Computed values

Calculations on the second transition state in the aqueous cleavage of the Ge-O bond of Ge(OH)3-OSiH3 (a cluster model of SiGe's oxide) by acid hydrolysis with H3O⁺ (6 further explicit waters, etchant at 1 mol/L, associative path; at this point: 2 H transfers) with ωB97M-V/SMD//B3LYP-D4 yield a Wiberg bond index (WBI) for the Ge-O bond to the departing group of 0.47, a central Ge atomic charge (IAO) of 1.74 e and a leaving-oxygen IAO charge of -0.88 e.
With ωB97M-V/SMD//B3LYP-D4, we obtain for the second transition state in the aqueous cleavage of the Ge-O bond of Ge(OH)3-OSiH3 (a cluster model of SiGe's oxide) by H3PO4 (6 further explicit waters, etchant at 1 mol/L, associative path; at this point: H transfer) a Wiberg bond index (WBI) for the Ge-O bond to the departing group of 0.43, a central Ge atomic charge (IAO) of 1.74 e and a leaving-oxygen IAO charge of -0.88 e.
With ωB97M-V/SMD//B3LYP-D4, we obtain for the second intermediate in the aqueous cleavage of the Ge-O bond of Ge(OH)3-OSiH3 (a cluster model of SiGe's oxide) by water (6 further explicit waters, in pure water, associative path; at this point: adduct) a Wiberg bond index (WBI) for the Ge-O bond to the departing group of 0.54, a central Ge atomic charge (IAO) of 1.72 e and a leaving-oxygen IAO charge of -0.99 e.
With ωB97M-V/SMD//B3LYP-D4, we obtain for the fourth intermediate in the aqueous cleavage of the Ge-O bond of Ge(OH)F2-OSiH3 (a cluster model of SiGe's oxide) by OH⁻ (3 further explicit waters, etchant at 1 mol/L, associative path; at this point: adduct) a Wiberg bond index (WBI) for the Ge-O bond to the departing group of 0.28, a central Ge atomic charge (IAO) of 1.75 e and a leaving-oxygen IAO charge of -0.84 e.
With ωB97M-V/SMD//B3LYP-D4, we obtain for GeH(SiH₃)₂-OH (solvent: water) (before any attack on the bond shown by the dash) a Wiberg bond index (WBI) for the Ge-O bond to the departing group of 0.73, a central Ge atomic charge (IAO) of 0.50 e, a leaving-oxygen IAO charge of -0.89 e, a HOMO energy of -9.269 eV and a LUMO level (possibly a diffuse orbital) of 0.856 eV.